Simulation summary

[MACE-MPA-0 (machine-learned potential)] beta-WC, (110)-plane biaxial strain: -1%: E_strain = 2.825 meV atom⁻¹, average of the two in-plane principal stresses (tension taken as positive) = -4.540 GPa
[PET-OMat-S (machine-learned potential)] Pb2P2S7 (#5), uniaxial strain ε = -0.5% along [001] (remark: doubtful: it relaxed to a cell whose proportions differ from the given one's by over 8%): E_strain = 0.033 meV atom⁻¹, uniaxial stress (tension positive) = -0.082 GPa
[GGA-PBEsol] SnGeTe2 (#123), (100)-plane biaxial strain: +2%: E_strain = 7.067 meV atom⁻¹, average of the two in-plane principal stresses (tension taken as positive) = 1.980 GPa
[GGA-PBEsol] GaScAl2O6 (R3), -1% biaxial strain in the (0001) plane: E_strain = 3.188 meV atom⁻¹, average of the two in-plane principal stresses (tension taken as positive) = -5.087 GPa
[GGA-PBEsol] antiferrodistortive SrTiO3, +3% shear deformation between [110] and [001]: E_strain = 3.258 meV atom⁻¹, shearing stress = 3.109 GPa
[GGA-PBEsol] Cs2CdPbBr6 (#123), (100)-plane biaxial strain: +3%: E_strain = 10.55 meV atom⁻¹, average of the two in-plane principal stresses (tension taken as positive) = 1.434 GPa
[MACE-MPA-0 (machine-learned potential)] BiAlO3 (#160), biaxially strained by +2.4% in the (0001) plane, cell otherwise fixed: E_strain = 13.93 meV atom⁻¹, average of the two in-plane principal stresses (tension taken as positive) = 7.507 GPa
[GFN1-xTB (tight binding)] SnGeSi4 (#44), (001)-plane biaxial strain: +0.5%: E_strain = 0.381 meV atom⁻¹, average of the two in-plane principal stresses (tension taken as positive) = 0.511 GPa
[rVV10] Bi5SbSe2Te7 (P3m1), -0.5% biaxial strain in the (0001) plane: E_strain = 0.342 meV atom⁻¹, average of the two in-plane principal stresses (tension taken as positive) = -0.330 GPa
[MACE-MPA-0 (machine-learned potential)] Cd6S5Se (P3m1), -0.8% biaxial strain in the (10-10) plane: E_strain = 0.721 meV atom⁻¹, average of the two in-plane principal stresses (tension taken as positive) = -0.531 GPa
[GGA-PBEsol] YLu2ScO6 (#146), (11-20)-plane biaxial strain: +1%: E_strain = 1.830 meV atom⁻¹, average of the two in-plane principal stresses (tension taken as positive) = 2.337 GPa
[EAM (force field)] NiAg (#166), (11-20)-plane biaxial strain: +2%: E_strain = 6.893 meV atom⁻¹, average of the two in-plane principal stresses (tension taken as positive) = 3.796 GPa
[GGA-PBEsol] CaPbTi2O6 (#25), -2.25% [010] uniaxial strain, lateral dimensions fixed: E_strain = 4.648 meV atom⁻¹, uniaxial stress (tension positive) = -5.206 GPa
[DFT-LDA] α-quartz GeO2 (#152), biaxially strained by +2.4% in the (0001) plane, cell otherwise fixed: E_strain = 3.097 meV atom⁻¹, average of the two in-plane principal stresses (tension taken as positive) = 1.823 GPa
[GFN1-xTB (tight binding)] B1 PbTe, uniaxial strain ε = +0.5% along [001]: E_strain = 0.766 meV atom⁻¹, uniaxial stress (tension positive) = 1.560 GPa
[PET-OMat-S (machine-learned potential)] TiNbRu4Al2 (#166), (0001)-plane biaxial strain: -0.5%: E_strain = 0.834 meV atom⁻¹, average of the two in-plane principal stresses (tension taken as positive) = -1.838 GPa
[GGA-PBE] CuPt-type InGaP2, (10-10)-plane biaxial strain: -3.6%: E_strain = 27.84 meV atom⁻¹, average of the two in-plane principal stresses (tension taken as positive) = -5.359 GPa
[Stillinger-Weber (force field)] 8H-ZnS, (0001)-plane biaxial strain: +2.4%: E_strain = 6.632 meV atom⁻¹, average of the two in-plane principal stresses (tension taken as positive) = 2.324 GPa
[PET-MAD-S 1.6 (machine-learned potential)] In3Ga3P5As (P3m1), +4.5% shear strain between [1-100] and [0001]: E_strain = 4.565 meV atom⁻¹, shearing stress = 1.379 GPa
[PET-OMat-S (machine-learned potential)] WMoC2 (#25), +3.38% shear deformation between [100] and [010]: E_strain = 8.875 meV atom⁻¹, shearing stress = 7.851 GPa
[DFT-LDA] SnGeSeTe (Pm), +3.6% shear strain between [100] and [010]: E_strain = 4.750 meV atom⁻¹, shearing stress = 1.652 GPa
[r²SCAN] Zn2GaIn3O8 (R-3m), -1.2% biaxial strain in the (0001) plane: E_strain = 3.461 meV atom⁻¹, average of the two in-plane principal stresses (tension taken as positive) = -3.674 GPa
[r²SCAN] Ba3BPO7 (P63mc), -1.5% uniaxial strain along [0001]: E_strain = 1.517 meV atom⁻¹, uniaxial stress (tension positive) = -1.816 GPa
[PBEsol+D3(BJ)] Ga2TeSe (#187), uniaxial strain ε = +1.6% along [1-100]: E_strain = 1.493 meV atom⁻¹, uniaxial stress (tension positive) = 1.230 GPa
[PET-OMat-S (machine-learned potential)] Sc2InAl3Mg3O12 (#8), biaxially strained by +1.5% in the (001) plane, cell otherwise fixed: E_strain = 5.574 meV atom⁻¹, average of the two in-plane principal stresses (tension taken as positive) = 5.125 GPa
[MACE-MPA-0 (machine-learned potential)] Co3NiSi8 (#65), uniaxial strain ε = -2% along [010]: E_strain = 1.849 meV atom⁻¹, uniaxial stress (tension positive) = -2.301 GPa
[PET-OMat-S (machine-learned potential)] corundum-type Mg4Ta2O9 (P-3c1), +3% biaxial strain in the (11-20) plane, other dimensions held: E_strain = 19.47 meV atom⁻¹, average of the two in-plane principal stresses (tension taken as positive) = 8.744 GPa
[MACE-MPA-0 (machine-learned potential)] AuCu5I6 (#156), (11-20)-plane biaxial strain: +2%: E_strain = 4.007 meV atom⁻¹, average of the two in-plane principal stresses (tension taken as positive) = 1.111 GPa
[GGA-PBE] Rb2PdCl4 (#123), biaxially strained by +2.4% in the (001) plane, cell otherwise fixed: E_strain = 1.428 meV atom⁻¹, average of the two in-plane principal stresses (tension taken as positive) = 0.561 GPa
[GGA-PBEsol] SnGe2SiO8 (Imm2), +3% biaxial strain in the (100) plane, other dimensions held: E_strain = 31.00 meV atom⁻¹, average of the two in-plane principal stresses (tension taken as positive) = 16.12 GPa
[PET-OMat-S (machine-learned potential)] GeS2 (#122), +3% [110] uniaxial strain, lateral dimensions fixed: E_strain = 1.883 meV atom⁻¹, uniaxial stress (tension positive) = 0.758 GPa
[PET-OMAD-S+D3(BJ) (machine-learned potential)] Ga4TeSe3 (#156), +1.5% [1-100] uniaxial strain, lateral dimensions fixed: E_strain = 1.446 meV atom⁻¹, uniaxial stress (tension positive) = 1.266 GPa